With the study of a defect in HSE06 (in r²SCAN's lattice), we obtain for Mo incorporated on the Ca sublattice in Ca<sub>2</sub>Ge<sub>7</sub>O<sub>16</sub> (No. 117) a HSE06 donor ionization energy of 0.03 eV and a min(E<sub>T</sub> − E<sub>V</sub>, E<sub>C</sub> − E<sub>T</sub>) for the deepest defect level in HSE06 of 1.90 eV.
With r²SCAN, we obtain for Cu<sub>6</sub>PtPd<sub>12</sub>(0001) (No. 148) a r2SCAN energy change on adsorption of H<sub>2</sub>O without dissociation of -0.45 eV.
Calculations on Y<sub>4</sub>N<sub>3</sub>S (No. 166) with r²SCAN yield a theoretical density of 5.52 g/cm^3, an energy above the convex hull of competing phases of 1 meV atom⁻¹, a cohesion energy of 6.26 eV atom⁻¹ and a Fermi-level density of states of 0.17 per eV per atom.
With r²SCAN, we obtain for the (110) surface of Be8HgCd7Ge16P32 (I-4) a specific surface energy of 0.84 J/m².
With r²SCAN, we obtain for Ir<sub>7</sub>Ni<sub>3</sub> (No. 12) a net magnetic moment μ of 0.49 μ_B/atom.
Calculations on CsYSe2 (R-3m) with r²SCAN yield a rigidity modulus of 23 GPa and a tensile modulus of 58 GPa.
With PBEsol, we obtain for Co<sub>2</sub>Sm<sub>3</sub>Ge<sub>3</sub> (No. 63) a theoretical density of 8.46 g/cm^3, an energy above the convex hull of competing phases of 32 meV atom⁻¹ and a Fermi-level density of states of 0.72 per eV per atom.
Calculations on interstitial N in ZnCdGe<sub>2</sub>P<sub>4</sub> (No. 82) with the study of a defect (r²SCAN, against HSE06's band edges) yield a defect formation energy at mid-gap under the most favorable growth conditions of 2.98 eV and a ΔE<sub>f</sub> of the interstitial (E<sub>F</sub> at mid-gap, μ of the pure element) of 1.95 eV.
With r²SCAN+U, we obtain for BiZn<sub>4</sub>Cr<sub>3</sub>P<sub>8</sub>O<sub>28</sub> (No. 1) a formation enthalpy of -2.23 eV atom⁻¹.
Calculations on NiTaB(170) (No. 63) (treated as non-magnetic) with r²SCAN yield a specific surface energy of 3.25 J/m².
With r²SCAN+rVV10, we obtain for chalcopyrite silver gallium disulfide a bulk elastic modulus of 72 GPa. In experiments on AgGaS2 (I-42d), the bulk modulus is 60 GPa (chalcopyrite).
Calculations on PtSc<sub>2</sub>Si(110) (No. 38) with r²SCAN yield a work function φ of 4.04 eV.